Calculated properties

With HSE06, we obtain for Ge at the P position in GaP (charge 0, spin 1/2, about C1 symmetry, nucleus: P with 4 Ga at 2.36 to 2.39 Å, 3.81 Å from the atom with the most spin) (remark: sensitive to the k-mesh; the isotropic part lacks core polarization) a weakest principal phosphorus-31 hyperfine coupling of 9.47 MHz, an intermediate-magnitude principal value of the ³¹P hyperfine tensor of 10.3 MHz and a largest-magnitude principal value of the ³¹P hyperfine tensor of 70.3 MHz.